Calculated properties

rev-vdW-DF2 gives trigonal ZrSeTe (P3m1) a V/N of 27.4 Å3/atom.
PET-OMat-S (machine-learned potential) predicts that monoclinic PdSn (P21/m) has a ΔEf of -0.46 eV atom⁻¹.
PET-OMat-S (machine-learned potential) predicts that rhombohedral In3Ga4NAs6 (R3m) (remark: without LO-TO splitting) has a maximum zone-center phonon frequency (no LO-TO splitting) of 488 cm-1.
r2SCAN predicts that Na2Cr2O7 (C2/m) has an average Na-site bond length (6 nearest neighbors) of 2.400 Å.
PBEsol predicts that rhombohedral V5W2 (R-3m) (remark: without LO-TO splitting) has a maximum zone-center phonon frequency (no LO-TO splitting) of 285 cm-1.
r²SCAN+SOC predicts that trigonal Li3LaAs2 (P-3m1) has a conduction-band effective mass of 0.33 m₀.
HSE06 gives Zn2InSn2 (I4/mmm) a calculated band-gap energy of 0.00 eV.
DSH gives triclinic C20H16Br2 (P-1) (+0.8% (001) biaxial strain) a calculated band-gap energy of 5.64 eV.
HSE06 gives rhombohedral BaSrHf2O6 (R3m) (remark: doubtful: it includes the strain energy of another functional's geometry) a ΔEf of -3.54 eV atom⁻¹.
r2SCAN gives hexagonal Mg6AgGa2 (P-62m) (constrained to the Mg6CuGa2 lattice) a bulk modulus B of 62 GPa.
PET-MAD-S 1.6+D3(BJ) (machine-learned potential) gives trigonal RbCdInCl6 (P312) (remark: without LO-TO splitting) a maximum zone-center phonon frequency (no LO-TO splitting) of 276 cm-1.
TM gives tetragonal Si5C3 (P-4m2) an optical reflectivity at a wavelength of 589 nm of 26.15 %, a refractive index n (λ = 589 nm) of 2.811, a 589 nm extinction coefficient of 0.838, a refractive index n (λ = 193 nm) of 1.562 and a 193 nm extinction coefficient of 2.664.
PBEsol predicts that hexagonal NbSiC2 (P63mc) has a V/N of 12.2 Å3/atom.
PET-MAD-S 1.6 (machine-learned potential) predicts that monoclinic Ag4PbGeSe2Te4 (Cm) has a VRH shear modulus G of 9.19 GPa, a Hill-averaged Young's modulus of 25.42 GPa, a ν (Hill average) of 0.382, a longitudinal wave velocity of the polycrystalline aggregate of 2.725 km s⁻¹, a shear sound speed (polycrystalline) of 1.190 km s⁻¹ and a ΘD (elastic) of 129.6 K.
r2SCAN gives CoAu2CuIn2 (P3m1) a density of states N(E) averaged over approximately EF ± 0.2 eV of 0.359 states/eV per atom, a spin polarization near EF of -32.95 % and a largest local magnetic moment (spin contribution) of 1.688 Bohr magnetons.
PBEsol predicts that orthorhombic InGa4P2As3 (Imm2) (-2% [010] uniaxial strain) has a conduction-band effective mass of 0.05 m₀.